Calculated properties

- mercury niobium oxide (Hg$_2$Nb$_2$O$_7$) (Fd-3m): HSE06 hybrid DFT formation energy -1.86 eV per atom
- fluorite-type RaF$_2$: HSE06 hybrid DFT computed band-gap energy 7.96 eV
- Ag1 Ge4 Te5 (I4/mmm): r2SCAN meta-GGA magnetic moment 0.00 μB/atom
- strontium bismuth telluride (SrBi$_2$Te$_4$) (R-3m): r²SCAN+rVV10 lattice thermal conductivity along the a axis at 300 K from the Boltzmann transport equation with r2SCAN 2.38 W/mK, κ$_{ph}$(300 K) parallel to b from the Peierls–Boltzmann equation at the r²SCAN level 2.38 W/mK, c-axis phonon thermal conductivity κ$_{ph}$ at T = 300 K (Boltzmann transport equation, r²SCAN meta-GGA) 0.82 W/mK, phonon MFP at 50% of cumulative κ$_L$ at 300 K from the Boltzmann transport equation with r2SCAN 28.9 nm, directionally averaged lattice thermal conductivity κ$_l$ at 300 K for a monoisotopic composition (Peierls–Boltzmann equation, r2SCAN) 1.87 W/mK, τ$_{4ph}$⁻¹/τ$_{tot}$⁻¹ for heat-carrying modes (r2SCAN-BTE, T = 300 K) 8.1 %
- magnesium mercury oxide (MgHgO$_2$) (R-3m): r²SCANh magnetic moment 0.00 μB/atom
- intermetallic FeCo$_2$ (P4/mmm): phonons alone in PBEsol, with the spins held in order, at 300 K electron mean free path due to electron-phonon scattering at 300 K 46.2 nm, intrinsic (phonon-limited) resistivity ρ at 300 K 3.21 uOhm cm
- intermetallic Th$_2$Ga$_4$Al$_3$ (Cmce): r2SCAN meta-GGA mass density 7.59 g/cm^3, E$_{hull}$ (compound itself excluded from the hull) 28 meV per atom, cohesive energy per atom 4.25 eV per atom, density of states at the Fermi energy 0.40 per eV per atom
- magnesium iron vanadium oxide (Mg$_3$Fe$_4$V$_6$O$_{24}$) (P1): r²SCAN+U magnetic moment 0.00 μB/atom